Computed values

Formula; Symmetry; Functional; Formation energy from the elements [eV/atom]
Ta2VMo3; P4/mmm; DFT (r2SCAN); -0.15
Na2SrPbBr6; R3, No. 146; r2SCAN+rVV10+SOC; -1.89